formula & symmetry & case & functional & volume [Å³/atom] \\
\hline
trigonal Mo$_{2}$SSe$_{2}$Te & P3m1 & -1.6% biaxial strain parallel to (0001) & PBE+D3(BJ) & 19.6 \\
orthorhombic WMoN$_{2}$ & Pmm2 & -1% biaxial strain parallel to (100) & GGA-PBE & 10.1 \\
orthorhombic IrMoO$_{5}$ & Amm2 & +1.2% biaxial strain parallel to (001) & LDA & 12.9 \\
ScGaZnO4 & R3m & - & PBEsol+D3(BJ) & 11.0 \\
trigonal TaWS$_{2}$Se$_{2}$ & P3m1 & +1.2% biaxial strain parallel to (0001) & PBE+D3(BJ) & 19.7 \\
AgInAsCl & P3m1 & -1% biaxial strain in the (0001) plane & r²SCAN & 27.8 \\
tetragonal NbWCr$_{2}$N$_{2}$ & P4mm & - & GGA-PBE & 11.0 \\
orthorhombic GeH$_{2}$ & P2$_{1}$2$_{1}$2$_{1}$ & - & LDA & 11.3 \\